compound & space group & method & calculated least direct gap [eV] \\
\hline
Sn$_6$SiO$_8$ & F-43m & HSE06 & 2.44 \\